compound & space group & method & result \\
\hline
orthorhombic Sr$_{3}$Mn$_{2}$N$_{4}$ & Pnna & r2SCAN meta-GGA & Mn 3d electron count per atom (filled states) 5.3; centroid of the occupied Mn 3d PDOS (E$_{VBM}$ = 0) -3.09 eV; N 2p electron count per atom (filled states) 4.5; centroid of the occupied N 2p PDOS (E$_{VBM}$ = 0) -3.65 eV \\
tetragonal Mn$_{2}$Co$_{2}$RhIrAl$_{2}$ & P-4m2 & r2SCAN meta-GGA & Mn 3d electron count per atom (filled states) 5.6; barycentre of the filled part of the Mn 3d band referenced to the Fermi energy -2.29 eV; Co 3d electron count per atom (filled states) 7.9; barycentre of the filled part of the Co 3d band referenced to the Fermi energy -1.55 eV; Rh 4d electron count per atom (filled states) 8.5; barycentre of the filled part of the Rh 4d band referenced to the Fermi energy -2.88 eV \\
PrPd2Ga & Pnma & r2SCAN meta-GGA & Pr 5d electron count per atom (filled states) 2.1; barycentre of the filled part of the Pr 5d band referenced to the Fermi energy -2.50 eV; Pd 4d electron count per atom (filled states) 9.3; barycentre of the filled part of the Pd 4d band referenced to the Fermi energy -3.20 eV; Ga 4s electron count per atom (filled states) 1.2; barycentre of the filled part of the Ga 4s band referenced to the Fermi energy -6.80 eV \\
triclinic C$_{3}$H$_{7}$NO & P-1 & r2SCAN+rVV10 & C 2p electron count per atom (filled states) 2.8; centroid of the occupied C 2p PDOS (E$_{VBM}$ = 0) -5.21 eV; H 1s electron count per atom (filled states) 0.7; centroid of the occupied H 1s PDOS (E$_{VBM}$ = 0) -5.16 eV; O 2p electron count per atom (filled states) 4.7; centroid of the occupied O 2p PDOS (E$_{VBM}$ = 0) -2.81 eV \\